RPA@r²SCAN run on WGe₂ (tungsten germanide) (space group #139) finished: total energy with respect to the P6222 structure = -90.20 meV per atom